Formula; Symmetry; System; Theory; Remark; Result
LaCuGe; P6₃/mmc, no. 194; (11-20) surface, 6.4 Å film; PBEsol; -; density of states within about 0.2 eV of the Fermi level 0.857 states/eV per atom
GeAs; I4mm; (100) surface, 9.3 Å film; AM05; doubtful; density of states within about 0.2 eV of the Fermi level 0.423 states/eV per atom
RuB2; Pmmn; -; r2SCAN; -; density of states within about 0.2 eV of the Fermi level 0.189 states/eV per atom
ordered Hf₀.₅Ti₀.₅Ge₀.₅Si₁.₅; C2, no. 5; (100) surface, 8.6 Å film; RPBE; doubtful; density of states within about 0.2 eV of the Fermi level 0.441 states/eV per atom
TiCo₂Al; P4/mmm, no. 123; (110) surface, 6.2 Å film; PBE; -; "density of states within about 0.2 eV of the Fermi level 0.635 states/eV per atom; largest spin moment on one atom 0.000 μB"
MnFe₆; C2/m, no. 12; -; r2SCAN; -; "density of states within about 0.2 eV of the Fermi level 0.725 states/eV per atom; spin polarisation near the Fermi level -58.32 %; largest spin moment on one atom 3.063 μB"
wilkmanite (Ni₃Se₄); C2/m, no. 12; (110) surface, 6.9 Å film; PBEsol; -; density of states within about 0.2 eV of the Fermi level 0.541 states/eV per atom
Zr₂TaC₂N; I4/mmm, no. 139; (001) surface, 6.8 Å film; PBEsol; -; density of states within about 0.2 eV of the Fermi level 0.288 states/eV per atom
orthorhombic NiGe; Pnma, no. 62; (100) surface, 7.9 Å film; LDA; -; density of states within about 0.2 eV of the Fermi level 0.557 states/eV per atom
YTe₃; Cmcm, no. 63; 2D sheet, 2 layers; vdW-DF-cx; doubtful; density of states within about 0.2 eV of the Fermi level 0.249 states/eV per atom
Pd; -; slab model of the (110) surface, about 8 Å thick, with Pt for the outermost Pd; PBEsol; -; density of states within about 0.2 eV of the Fermi level 2.305 states/eV per atom
NbW₂Si₆; C2/m, no. 12; -; optB88-vdW; -; density of states within about 0.2 eV of the Fermi level 0.254 states/eV per atom
ordered Sn₀.₅Ge₀.₅; P-3m1, no. 164; (10-10) surface, 7.4 Å film, hydrogen-capped; revPBE+D3(BJ); -; density of states within about 0.2 eV of the Fermi level 0.050 states/eV per atom
HfCoSi; F-43m, no. 216; (110) surface, 8.2 Å film; r2SCAN+rVV10; -; "density of states within about 0.2 eV of the Fermi level 0.678 states/eV per atom; largest spin moment on one atom 0.001 μB"
rhombohedral Sb; -; -; PBEsol; -; density of states within about 0.2 eV of the Fermi level 0.072 states/eV per atom
CoTi; -; slab model of the (110) surface, about 8 Å thick, with Al for the outermost Ti; LDA; -; "density of states within about 0.2 eV of the Fermi level 0.935 states/eV per atom; largest spin moment on one atom 0.000 μB"
orthorhombic Cu₂GeSe₃; -; (010) surface, 11.9 Å film; PBE; doubtful; density of states within about 0.2 eV of the Fermi level 0.155 states/eV per atom
PdAl₂; Fm-3m, no. 225; -; MS2; -; "density of states within about 0.2 eV of the Fermi level 0.385 states/eV per atom; mean Fermi velocity 10.67 10⁵ m/s"
NbSTe; R3m; sheet, 2 layers; vdW-DF-C09; -; density of states within about 0.2 eV of the Fermi level 1.124 states/eV per atom
TiMoN; I4₁md, no. 109; (110) surface, 4.4 Å film; PBE; -; density of states within about 0.2 eV of the Fermi level 1.007 states/eV per atom
TaReSi₄; C2/m, no. 12; (100) surface, 7.9 Å film; vdW-DF2; -; density of states within about 0.2 eV of the Fermi level 0.569 states/eV per atom
LaIrGe₃; I4mm, no. 107; (100) surface, 6.6 Å film; PBEsol; doubtful; density of states within about 0.2 eV of the Fermi level 0.348 states/eV per atom
CoNiGeSi; P2₁, no. 4; (100) surface, 9.1 Å film; WC; -; density of states within about 0.2 eV of the Fermi level 0.537 states/eV per atom
CdSe; Fm-3m, no. 225; (001) surface, 8.5 Å film; AM05; -; density of states within about 0.2 eV of the Fermi level 0.171 states/eV per atom
ordered W₀.₆Mo₀.₄Si₂; C2/m, no. 12; (001) surface, 14.8 Å film; LDA (VWN); -; density of states within about 0.2 eV of the Fermi level 0.380 states/eV per atom
FeNiB₂; Pmn2₁, no. 31; (100) surface, 9.2 Å film; PBE; doubtful; density of states within about 0.2 eV of the Fermi level 0.536 states/eV per atom
ordered Nb₀.₅Ta₀.₅C; P4/mmm, no. 123; (110) surface, 6.7 Å film; PBEsol; -; density of states within about 0.2 eV of the Fermi level 0.409 states/eV per atom
orthorhombic CuSe₂; -; (010) surface, 12.5 Å film; r2SCAN+rVV10; -; density of states within about 0.2 eV of the Fermi level 0.514 states/eV per atom
CoHf; -; slab model of the (110) surface, about 9 Å thick, with Al for the outermost Hf; PBEsol; -; "density of states within about 0.2 eV of the Fermi level 0.797 states/eV per atom; spin polarisation near the Fermi level -12.69 %; largest spin moment on one atom 0.603 μB"
Ni2ZnGa; -; (110) film, about 8 Å thick, with Si for the outermost Ga; PBE; -; density of states within about 0.2 eV of the Fermi level 0.615 states/eV per atom
L12 PtNi₃; Pm-3m, no. 221; -; PW91; -; "density of states within about 0.2 eV of the Fermi level 1.560 states/eV per atom; spin polarisation near the Fermi level -74.24 %; largest spin moment on one atom 0.702 μB"
Si3C; -; (11-20) film, about 8 Å thick, with Sn for the outermost Si; PBE; -; density of states within about 0.2 eV of the Fermi level 0.264 states/eV per atom